Simulation summary

formula; space group; system; method; result
ScPtPdNi; Pmmm; Fe substituting for Pd, 1 in 8; DFT-PBEsol; "D(E) averaged from about 0.4 eV below to about 0.4 eV above E_F 0.772 states/eV per atom; spin polarization near the Fermi level -24.48 %; net spin magnetization integrated over the cell 5.822 μ_B; largest local magnetic moment (spin contribution) 2.840 μ_B"
LuGaO3; R-3c; -; r2SCAN+D3(BJ)-ATM; "relative permittivity ε_r (electronic contribution, averaged over directions) 4.247; directionally averaged long-wavelength refractive index 2.061; n_e − n_o -0.069"
CsCaMnCl6; #5; O_Cl (site 1 of 3), 1 of 18 replaced; EV93; "net spin magnetization integrated over the cell 11 μ_B; largest local magnetic moment (spin contribution) 3.747 μ_B"
Sc5InAl2; I4/mcm; Lu substituting for Sc (6-fold site), 1 in 20; PET-OMAD-S (machine-learned potential); substitution energy E_sub 0.26 eV